Computed values

Task: estimate the rev-vdW-DF2 result for Ba₂ZrTiO₆ in P4/mmm, #123 (under an applied pressure of 4 GPa) (remark: doubtful).
Answer: hole effective mass (harmonic mean over directions) 1.167 m_0